{"compound": "amorphous InGaZnO4 (cooled at 270 K/ps)", "system": "O atom (bonded to 1 In, 2 Ga and 1 Zn at 1.86 to 2.22 Å), defect-free, quenched sample 1", "method": "LAK on r2SCAN geometries", "remark": "such values missed their lab check; a learned potential made the glass", "C_Q(¹⁷O) [MHz]": -3.41}
{"compound": "pair of neutral Mg and Bi atoms in vacuum", "system": "lowest state identified, spin-unrestricted SCF", "method": "scalar-relativistic MP2", "remark": "unlike r2SCAN's", "net number of unpaired electrons at 2.4 Å": 3}
{"compound": "SiO adsorbed on Al/Ir-terminated IrAl(110)", "method": "rev-vdW-DF2", "remark": "a pose that displaces a surface atom is lower", "shortest Si–Ir bond length between adsorbate and surface [Å]": 2.36, "shortest Si–Al bond length between adsorbate and surface [Å]": 2.85, "intra-adsorbate O–Si bond length [Å]": 1.53}
{"compound": "adsorbed SiCl4 on fluorinated monoclinic-phase HfO2(001) with a bridging F density of 7.6 nm⁻²", "system": "coverage 0.95 per nm², reacted: split into SiCl3 (on Hf and O) and Cl (on Hf), 1 Si-Cl bond opened", "method": "RPBE-D3//r2SCAN+rVV10", "remark": "not checked against measurements; one of several forms of this termination; the surface is metastable, as it has a lower form; other products may be lower", "E_ads for reactive adsorption from the gas phase (negative if exothermic) [eV]": -1.02}
{"compound": "reaction Mo(N(CH3)2)3(NH3)* → Mo(N(CH3)2)3* + NH3* on Mo/N-terminated β-Mo2N(001)", "method": "harmonic transition-state theory on RPBE//rev-vdW-DF2", "remark": "the program warned about an electronic state", "log10 kb (s⁻¹ per site, unit coverages) at 300 °C": -4.3}
{"compound": "polar orthorhombic (Pca21) HfO2 with Y on 3.12% of the cation sites, Sc on 3.12% of the cation sites and compensating vacancies on 1.56% of the O sites", "system": "stress-free, one quasi-random Hf30YScO63 cell, uniform polarization reversal through the tetragonal structure", "method": "HSE06 on r2SCAN+rVV10 geometries", "remark": "not checked against measurements", "switching barrier Eb [meV per formula unit]": 62.7}
{"compound": "the gas-phase protolysis GeCl4 + N2H4 → GeCl3NHNH2 + HCl", "method": "ωB97M-V//ωB97X-D3(BJ)", "ΔH_rxn at 298 K [kJ/mol]": 33.0, "molar Gibbs energy change on reaction at 100 °C and a pressure of 1 bar [kJ/mol]": 31.4, "molar Gibbs energy change on reaction at 200 °C and a pressure of 1 bar [kJ/mol]": 31.1, "molar Gibbs energy change on reaction at 300 °C and a pressure of 1 bar [kJ/mol]": 30.6, "molar Gibbs energy change on reaction at 400 °C and a pressure of 1 bar [kJ/mol]": 30.0}
{"compound": "N,N'-di-tert-butylacetamidine adsorbed on α-cristobalite SiO2(101) with 4.9 single silanols per nm²", "system": "adsorbed as the whole molecule, 0.61 per square nanometre", "method": "r2SCAN+rVV10", "energy cost of deforming the surface to its adsorbed geometry [eV]": 0.45, "adsorbate distortion energy [eV]": 0.23, "ΔE_int of the deformed adsorbate and slab [eV]": -1.90, "change in nonlocal dispersion energy on adsorption [eV]": -0.49}
{"compound": "Ru_2 cluster on hydroxylated α-Al2O3(0001) with 15.3 bridging OH groups per nm²", "system": "most favorable adsorption geometry found, cluster unreacted with the surface", "method": "r2SCAN+rVV10", "remark": "this method missed its lab check", "energy per metal atom referenced to the bulk phase of the metal [eV]": 4.37, "binding energy per atom relative to free atoms (positive = bound) [eV]": 2.31}
{"compound": "Zn and Mo co-doped wurtzite AlN (12.5% and 4.17% of cation sites, respectively)", "system": "stress-free, Al40Zn6Mo2N48 SQS supercell, one configuration, monodomain", "method": "r²SCAN", "remark": "not checked against measurements", "piezoelectric tensor component e33 [C/m²]": 1.51, "piezoelectric tensor component e31 [C/m²]": -0.54, "piezoelectric tensor component e15 [C/m²]": -0.26, "thin-film piezoelectric stress constant e31,f (clamped) [C/m²]": -1.03}
{"compound": "substitutional Ti on Co sites at the Σ11 (113)[1-10] STGB in fluorite CoSi2", "system": "with 1.07 solute atoms per square nanometre", "method": "PBEsol + Landauer transport", "remark": "the same calculation in r2SCAN missed its lab check on pure metals' clean boundaries; may not be converged", "increase in resistance-area product over the clean boundary [fΩ m²]": -0.15, "Sharvin-corrected specific resistance [fΩ m²]": 1.73, "mean electron reflection probability [%]": 58.3, "Landauer–Büttiker conductance per unit area [×10¹⁵ S/m²]": 0.3379}
{"compound": "reaction MoO2Cl2(g) + 3/2 Si2H6(g) → Mo(s) + SiCl2(g) + 2 SiO(g) + 9/2 H2(g)", "method": "r2SCAN+rVV10//rev-vdW-DF2", "remark": "this method missed its lab check, putting depositions too far uphill", "ΔE_elec of reaction [eV]": 3.73, "free energy change of the reaction at 200 °C, 1 bar of each gas [eV]": 0.52, "free energy change of the reaction at 300 °C, 1 bar of each gas [eV]": -0.09, "free energy change of the reaction at 400 °C, 1 bar of each gas [eV]": -0.70}
{"compound": "aqueous Si(OSiH3)2(OH)-OSiH3 + HF reaction (Si–O cleavage, SiO2 cluster model)", "system": "1 M etchant, 3 more waters treated explicitly, associative channel", "method": "DLPNO-CCSD(T)/CBS//B3LYP-D4 plus ωB97M-V/SMD solvation", "remark": "this method missed its lab check; in ωB97M-V/SMD it lies below a neighboring minimum, so is no barrier from that side", "Gibbs free energy change from the isolated reactants to the second transition state (hydrogen transfer) at 25 °C [kJ/mol]": 57.3, "TS3 free energy vs. free reactants (Si-O bond rupture, 25 °C) [kJ/mol]": 48.7}
{"compound": "hafnon (hafnium silicate)", "system": "O vacancy neighboring a Si vacancy, charge -1, spin 1/2, about C1 symmetry, nucleus: Hf with 8 O at 1.99 to 2.41 Å, 2.13 Å from the atom with the most spin", "method": "r2SCAN on HSE06 geometries", "remark": "this charge is never the stable one", "net unpaired spin inside the atomic Voronoi polyhedron [electrons]": -0.007}
{"compound": "a-InGaZnO (In:Ga:Zn = 2:1:1)", "system": "O atom (bonded to 2 In and 1 Ga; 3.45 Å from the defect) at an O vacancy holding two H (charge +2; as one H on metal and a hydroxyl; the missing O was bonded to 3 In; nearest metals In at 1.9 Å, In at 2.1 Å, In at 2.3 Å, In at 3.1 Å and Ga at 3.3 Å)", "method": "r²SCAN", "remark": "not checked against measurements; a learned potential made the glass; without the cell's charged background, about 0.2 eV higher per unit of positive charge; with the core hole its sign may differ", "initial-state O 1s core-level binding energy shift relative to the O average in the defect-free film [eV]": -0.26, "defect-induced initial-state shift in the O 1s binding energy of the same atom [eV]": 0.05}
{"compound": "surface-bound SiClOCH3 on silicon-terminated TaSi2(10-12)", "method": "r2SCAN+rVV10//rev-vdW-DF2", "remark": "the same calculation in rev-vdW-DF2 missed its lab check", "ΔE_form against gas-phase CH4, H2O, SiH4, HCl and H2 [eV]": -1.26}